Computed values

HSE06@PBE gives a sheet of Bi3SbTe6 (-1.2% uniaxial strain along a shortest lattice vector) a calculated E_g (direct) of 1.593 eV.